formula	case	functional	remark	onset of the O K-edge absorption (where the cross-section reaches 0.25 Mb) [eV]	centroid of the O K-edge absorption (over 528 to 548 eV) [eV]	peak energy of the O K-edge absorption (1st of 5 peaks) [eV]	peak energy of the O K-edge absorption (2nd of 5 peaks) [eV]	peak energy of the O K-edge absorption (3rd of 5 peaks) [eV]	peak energy of the O K-edge absorption (4th of 5 peaks) [eV]
low-density non-crystalline InGaZnO4 (mass density 4.75 g/cm³)	O atom (neighbours Ga at 1.85 Å (which has 4 O), Zn at 1.94 Å (4 O), Zn at 2.00 Å (4 O)), defect-free melt-quenched model 5, after rearrangement to a lower-energy configuration, 1 eV broadening, energies calibrated against the measured peak of ZnO	r²SCAN with half a core hole	such values missed their lab check; a learned potential made the glass	531.73	538.82	533.5	535.8	538.4	541.5